| crystal | space group | method | result |
|---|---|---|---|
| silver bismuth fluoride (Ag₄BiF₁₀) | I4/m, No. 87 | r2SCAN | μ_0M_s 0.17 T; spin polarisation P(EF) -100 % |
| C₂H₅N₅ | P3₁, No. 144 | r²SCAN+rVV10 | mean Bader charge on carbon atoms 0.69 e; mean Bader charge on hydrogen atoms 0.34 e; mean Bader charge on nitrogen atoms -0.62 e |
| CoMn2O6 | Cmce | HSE06 | calculated energy band gap 2.60 eV |
| strontium gallium silicide (Sr₂Ga₂Si) | C2/m, No. 12 | r2SCAN | elastic constant C46 -3.6 GPa |
| MgIn₂(BO₃)₂ | P1̄, No. 2 | r2SCAN | effective electron mass at 8° to the [11̄1̄] direction 0.61 m_0; electron m* at 5° relative to the a axis 0.72 m_0; effective electron mass at 12° to the [011̄] direction 2.0 m_0 |
| HfTi₂NiRh₂Al₃ | Amm2, No. 38 | r2SCAN | average interband contribution to Im(ε) in the 800–2500 nm range 42 |
| CaSn₂GeTe₄ | P2/m, No. 10 | r²SCAN+rVV10 | bulk modulus B 47 GPa |
| MoBr₂Cl | Pmmn, No. 59 | r²SCAN+U+rVV10 | m*_DOS (electrons) 4.0 m_0; effective density of states in the conduction band at 300 K 2e+20 cm⁻³; gap to the next-higher conduction band in the same spin channel 0.00 eV; mh 4.4 m_0; density of states effective mass of holes 3.8 m_0; effective density of states in the valence band at 300 K 1.9e+20 cm⁻³ |
| rubidium actinium tin selenide (RbAcSnSe₃) | P2₁/m, No. 11 | r²SCAN+rVV10 | Sn 5s-band center vs. VBM (occupied states) -5.92 eV; Sn 5p electron count per atom (filled states) 2.0; Se 4p electron count per atom (filled states) 4.7; Se 4p-band center vs. VBM (occupied states) -1.88 eV |
| ordered Sr₀.₅Ca₀.₅CuGa | P3̄m1, No. 164 | r2SCAN | real dielectric function ε1(633 nm) -13; imaginary dielectric function ε2(633 nm) 7.8 |
| Sc₃Ag₂Al intermetallic | P4/mmm, No. 123 | r2SCAN | spectral reflectance R(λ) at 450 nm 45 %; spectral reflectance R(λ) at 550 nm 51 %; spectral reflectance R(λ) at 633 nm 56 %; spectral reflectance R(λ) at 650 nm 56 % |
| calcium magnesium titanium oxide (CaMg₃₀TiO₃₂) | P4/mmm, No. 123 | r²SCAN+U | mean Bader charge on calcium atoms 1.47 e; mean Bader charge on magnesium atoms 1.74 e; mean Bader charge on titanium atoms 1.50 e; mean Bader charge on oxygen atoms -1.73 e |
| La₄RhGa intermetallic | C2/c, No. 15 | r2SCAN | resistivity × MFP, worst axis 39.1 ×10⁻¹⁶ Ω m²; transport spin polarization Pt 9 % |
| Sc₃AuZn₂ intermetallic | P4/mmm, No. 123 | r2SCAN | E_form -0.57 eV atom⁻¹ |
| cesium potassium telluride (CsKTe₅) | Cm, No. 8 | r²SCAN+rVV10 | distance between nearest tellurium atoms 2.79 Å; distance between the nearest potassium and tellurium atoms 3.70 Å; distance between the nearest cesium and tellurium atoms 3.75 Å |
| strontium iridium arsenide (SrIrAs) | I4₁md, No. 109 | r2SCAN | bare plasma frequency ωpl 2.48 eV; RMS Fermi velocity 3.19 ×10⁵ m/s; ρλ 31.0 ×10⁻¹⁶ Ω m²; ħω_p,min 2.40 eV; largest principal plasma frequency 2.52 eV; ρ × λ (best axis) 25.9 ×10⁻¹⁶ Ω m² |
| CsCu₂GeF₈ | C2/m, No. 12 | r2SCAN | calculated smallest direct gap 0.09 eV |
| Ba2Ag2SeSF2 | P4mm | HSE06 | calculated smallest direct gap 2.38 eV; calculated energy gap including spin-orbit interaction 2.33 eV |
| C14H14B2CuN2O8S4 | P-1 | r²SCAN+rVV10 | Vzz at the N nucleus 1.83 ×10²¹ V/m²; N-site field-gradient asymmetry parameter 0.68; size of the N NMR quadrupolar coupling CQ 0.905 MHz; highest-frequency N NQR line 0.832 MHz; Vzz at the Cu nucleus -3.15 ×10²¹ V/m²; Cu-site field-gradient asymmetry parameter 0.61 |
| KFeGe₂O₆ | C2/c, No. 15 | r²SCAN+U | hole eff. mass (b direction) 5.4 m_0; mh at 10° to [100] 5.6 m_0; valence-band hole effective mass at an angle of 10° to the reciprocal axis c* 23 m_0 |
| V3Mo2Fe | P4/mmm | r2SCAN | unscreened Drude plasma frequency ħω_p 4.48 eV; smallest eigenvalue of the unscreened plasma frequency tensor 2.80 eV; energy of the lowest-lying plasmon 11.99 eV; −ε1/ε2 at 633 nm 0.05; αs (opaque sample) 35 %; T_vis of a 10 nm film 15 % |
| La₈Si₅Bi | I4̄, No. 82 | r2SCAN | bare plasma frequency ωpl 1.34 eV; RMS Fermi velocity 1.80 ×10⁵ m/s; ρλ 55.2 ×10⁻¹⁶ Ω m²; ħω_p,min 0.91 eV; largest principal plasma frequency 1.93 eV; ρ × λ (best axis) 29.3 ×10⁻¹⁶ Ω m² |
| Nb-1212 (Sr₂GdCu₂NbO₈) | I4/mcm, No. 140 | HSE06 | calculated smallest direct gap 3.23 eV |
| SrBi₆O₄(PO₄)₄ | P1̄, No. 2 | r2SCAN | energy separation ΔE to the next valence band 0.01 eV |
| HfIrGa₅ intermetallic | P4/mmm, No. 123 | r2SCAN | DOS at EF with SOC 0.33 per eV per atom |
| NbCrPd₁₄ intermetallic | P4/mmm, No. 123 | r2SCAN | mean atomic volume 15.0 A^3/atom |
| potassium gold hydride (K₇AuH₅) | Cmcm, No. 63 | r²SCAN+rVV10 | distance between the nearest potassium and hydrogen atoms 2.71 Å; distance between the nearest potassium and gold atoms 3.28 Å |
| yttrium selenide (Y₅Se₆) | C2/m, No. 12 | r²SCAN+rVV10 | wavelength of the dip in reflectivity 570 nm; reflectance at the dip 4 % |
| Cd6TiO8 | Fm-3m | r2SCAN | energy separation ΔE to the next valence band 0.00 eV |
| tantalum vanadium sulfide (Ta₂VS₆) | Cm, No. 8 | r²SCAN+rVV10 | mh at 3° to [100] 4.0 m_0; hole eff. mass (b direction) 4.7 m_0; valence-band hole effective mass at an angle of 3° to the reciprocal axis c* 29 m_0 |
| indium vanadium telluride (InVTe₃) | P2₁/m, No. 11 | r²SCAN+rVV10 | energy above hull (E_hull) 55 meV per atom; atomization energy per atom 3.47 eV atom⁻¹; calculated density 6.25 g/cc; E_form (SOC) -0.447 eV atom⁻¹ |
| rubidium manganese hafnium fluoride (RbMnHfF₇) | Cmcm, No. 63 | r²SCAN+U shifted to the HSE06 gap | long-wavelength refractive index 1.50; high-frequency dielectric constant 2.24; real part of the complex refractive index at 589 nm 1.50; long-wavelength birefringence 0.004; birefringence (λ = 589 nm) 0.004; Abbe number (νd) 85 |